First-principles data

| Formula | Functional | Remark | VBO (film − the substrate) [eV] | CBO (film − the substrate) [eV] |
|---|---|---|---|---|
| CdSnP2(100) [I-42d] covered by ZnSe(100) [F-43m], coincidence cell 3 | HSE06 | not checked against measurements | -0.18 | 0.96 |